When a neutral Ti vacancy (site 2 of 4) in intermetallic Ti<sub>2</sub>CuAl (P3m1) (32-atom cell, from the pure elements) is calculated with HSE (remark: doubtful: it includes the strain energy of another functional's geometry), the E<sub>form</sub> is 1.76 eV.
We ran HSE on GaInZnSe<sub>3</sub>Te (P1) and found that its calculated max. energy gap near E<sub>F</sub> is 1.946 eV and its calculated electronic gap between occupied and empty levels is 1.946 eV.
When Sb replacing Ta in TaSnS<sub>4</sub> (tantalum tin sulfide) (P2<sub>1</sub>/m) (1 in 4) is calculated with GGA-PBEsol, the DOS within ~0.4 eV of E<sub>F</sub> is 0.262 states/eV per atom.
When Ca replacing Ba (5-fold site) in YBa<sub>2</sub>O<sub>3</sub>F (P4/nmm) (1 in 8) is calculated with r2SCAN+rVV10, the substitutional energy is 0.39 eV.
We ran GGA-PBEsol on O replacing N (site 5 of 6) in Hf<sub>3</sub>Zr<sub>2</sub>TaN<sub>6</sub> (hafnium zirconium tantalum nitride) (P3m1) (1 in 24) and found that its substitutional energy is -0.81 eV.
We ran HISS on the (010) face of BiMnSe<sub>3</sub> (bismuth manganese selenide) (P2<sub>1</sub>/m) (5.5 Å film) and found that its calculated band gap is 0.00 eV.
We ran r²SCAN on the (11-20) face of YbZn<sub>2</sub>As<sub>2</sub> (ytterbium zinc arsenide) (P-3m1) (6.2 Å film) and found that its average nearest-neighbor distance is 2.558 angstrom, its film thickness (nucleus to nucleus) is 4.446 angstrom and its shortest interatomic distance is 2.462 angstrom.
We ran PBEsol+D3(BJ) on neutral antisite Sr on the Ca sublattice in ordered Sr<sub>0.5</sub>Ca<sub>0.5</sub>Ga<sub>2</sub> (F-43m) (48-atom cell, from the pure elements) (remark: doubtful: it includes the strain energy of another functional's geometry) and found that its E<sub>form</sub> is -0.06 eV.